At the HSE06 level, the (Mg_Al + Y_Al) complex in wurtzite aluminum nitride (charge +1, spin 1, about C1 symmetry, nucleus: Al with 4 N at 1.85 to 1.91 Å, 1.91 Å from the atom with the most spin) (remark: the isotropic part lacks core polarization) shows an isotropic component of the aluminum-27 hyperfine interaction of -13.5 MHz and a ²⁷Al dipolar hyperfine coupling b (A∥ = a_iso + 2b) of 0.76 MHz.